Computed values

According to GGA-PBEsol, ScAlBi2O6 [Cm] has a volume of 13 Å^3/atom.

At the PET-OMAD-S (machine-learned potential) level, Sc$_{3}$MgGa$_{2}$ [P4/mmm] (lattice parameters set to Sc$_{3}$ZnGa$_{2}$ values) shows a lowest optical phonon frequency at Γ (imaginary shown as negative) of 115.8 cm⁻¹.

According to PET-OMat-S+D3(BJ) (machine-learned potential), In$_{3}$AlSb$_{4}$ [Pm] has a lowest optical phonon frequency at Γ (imaginary shown as negative) of 26.10 cm⁻¹.

At the GGA-PBEsol level, Ga$_{3}$P$_{2}$Bi [P3m1] shows a volume of 24 Å^3/atom.